Computed values

polar o-phase (Pca21) HfO₂ (101) film with 8 layers of metal ions and vacuum on both sides, clean slab at +3% equibiaxial strain, polar axis along [001]
functional: one-shot HSE06 on r2SCAN+rVV10 orbitals and geometries
remark: not checked against measurements; it may have no barrier to the lower form; only metastable; the k-mesh can miss a band edge
electron affinity χ of the positively poled surface, referenced to the bulk conduction band minimum: 0.56 eV
bulk-referenced electron affinity (negative polarization face): 2.02 eV

free-standing Hf₀.₅Zr₀.₅O₂ slab (parent phase: monoclinic P21/c, orientation: (010), cation layers: 6), Hf planes alternating with Zr planes, HCl coverage: 2 per 27 Å² cell on each face
functional: r2SCAN+rVV10
remark: not checked against measurements; sensitive to the arrangement of H; the k-mesh can miss a band edge
electron affinity measured from the bulk EC to the mean of the two surface vacuum levels: 4.21 eV

unsupported 3-cation-layer ZrO₂ (101) slab cleaved from the tetragonal P42/nmc phase, Miller indices referred to a 3.6 × 3.6 × 5.2 Å cell, clean surface
functional: one-shot HSE06 on r2SCAN+rVV10 orbitals and geometries
remark: not checked against measurements; the k-mesh can miss a band edge
electron affinity measured from the bulk EC to the mean of the two surface vacuum levels: 2.52 eV